With r2SCAN+rVV10 with HSE06 band edges, we obtain for a film of Ti2AlC (0001) on SrTiO3 (100) (remark: this method failed a lab check: a barrier's change between two metals on one substrate) an electron injection barrier of 0.0786 eV and a hole injection barrier of 3.26 eV. Calculations on Y3N2 [#166] with r2SCAN+rVV10 yield an interfacial adhesion work with GaN(10−10) computed using r2SCAN+rVV10 of 3.02 J m-2, a r2SCAN+rVV10 interface energy with GaN(10−10) of 0.24 J m-2 and a Wad/W_coh with GaN(10−10) (r²SCAN+rVV10) of 1.29. With r2SCAN+rVV10, we obtain for a TiSi2 (010) (Cmcm)/BAs (110) junction (remark: this method failed a lab check: work of separation) an ideal work of separation (W_sep) of 2.19 J m-2. Calculations on the (0001) surface of Cs3ScNb2O8 [P-3m1] with r2SCAN yield an ionization potential of 5.7 eV.